Computed values

PBEsol + Boltzmann transport with a constant mean free path gives BaNi2Al9 (space group P6/mmm) (r2SCAN-optimized geometry) (remark: the same calculation in r2SCAN missed its lab check; a component's sign depends on the scattering that is assumed) a low-field Hall coefficient R0 for H ∥ a at T = 295 K of -0.880 ×10⁻¹⁰ m³/C, an ordinary weak-field Hall coefficient at 295 K with the field along the c axis (negative for electron-like carriers) of 2.92 ×10⁻¹⁰ m³/C and a 295 K ordinary Hall coeff. (low field, avg. over directions, − for electrons, + for holes) of 0.386 ×10⁻¹⁰ m³/C.

HSE06 + Boltzmann transport with a constant relaxation time gives MoRhP (space group Pnma) (r2SCAN structure, axes b < a < c) (remark: the same calculation in r2SCAN missed its lab check on Hall coefficients for a constant mean free path; the mean Hall coefficient's sign depends on the scattering that is assumed; so anisotropic that a polycrystal's value can lie far from the mean) a low-field Hall coefficient R0 for H ∥ a at T = 295 K of 24.8 ×10⁻¹⁰ m³/C, a 295 K ordinary Hall coeff. (low field, B along b, − for electrons, + for holes) of -35.7 ×10⁻¹⁰ m³/C, an ordinary weak-field Hall coefficient at 295 K with the field along the c axis (negative for electron-like carriers) of 21.8 ×10⁻¹⁰ m³/C and a 295 K ordinary Hall coeff. (low field, avg. over directions, − for electrons, + for holes) of 3.63 ×10⁻¹⁰ m³/C.

PBEsol + Boltzmann transport with a constant relaxation time predicts that ZrBi (space group Cmcm) (r²SCAN geometry, a < b < c setting) (remark: the same calculation in r2SCAN missed its lab check on Hall coefficients for a constant mean free path) has a low-field Hall coefficient R0 for H ∥ a at T = 295 K of -7.59 ×10⁻¹⁰ m³/C, a 295 K ordinary Hall coeff. (low field, B along b, − for electrons, + for holes) of 7.27 ×10⁻¹⁰ m³/C, an ordinary weak-field Hall coefficient at 295 K with the field along the c axis (negative for electron-like carriers) of 0.010 ×10⁻¹⁰ m³/C and a 295 K ordinary Hall coeff. (low field, avg. over directions, − for electrons, + for holes) of -0.103 ×10⁻¹⁰ m³/C.

PBEsol + Boltzmann transport with a constant mean free path predicts that CaPt2Ge2 (space group P4/nmm) (r2SCAN structure) (remark: the same calculation in r2SCAN missed its lab check; the mean Hall coefficient's sign depends on the scattering that is assumed; so anisotropic that a polycrystal's value can lie far from the mean) has a low-field Hall coefficient R0 for H ∥ a at T = 295 K of 0.142 ×10⁻¹⁰ m³/C, an ordinary weak-field Hall coefficient at 295 K with the field along the c axis (negative for electron-like carriers) of -0.013 ×10⁻¹⁰ m³/C and a 295 K ordinary Hall coeff. (low field, avg. over directions, − for electrons, + for holes) of 0.090 ×10⁻¹⁰ m³/C.